Cs2Al4O7 (C2/m, monoclinic) by r²SCAN → calculated Eg 4.74 eV
HfNF (P21/c, monoclinic) by r2SCANh → calculated Eg^dir 4.09 eV, volumetric mass density 9.49 g/cm3, energy relative to competing phases -56 meV atom⁻¹
Eu(OH)I2 (P21/m, monoclinic) by r²SCAN → volumetric mass density 5.27 g/cm3, energy relative to competing phases -23 meV atom⁻¹, cohesive energy (E_coh) 3.64 eV per atom, Fermi-level density of states 0.61 per eV per atom
Li2CoTcO4 (Cm) by r2SCAN+U → cell volume per atom 9.3 Å3/atom